Computed values

crystal & symmetry & system & functional & remark & change in the relaxed work of separation per He atom (its segregation energy from the crystal to the new surface, negative if it embrittles) [eV] & relative change in the relaxed work of separation (from the pure crystal's) [%] & relaxed work of separation (both faces together) [J/m²] \\
\hline
cubic Mo & Im-3m, #229 & decohesion at a (100) layer of interstitial helium atoms, Γ_He = 2.52 nm⁻² (1 per 4 primitive 2D cells), cell charge q = 0, cleaved between atomic planes spaced by 1.58 Å & r²SCAN+rVV10 on r²SCAN geometries & not checked against measurements; r2SCAN probably overstates the clean faces' magnetism & -5.33 & -28.7 & 5.33 \\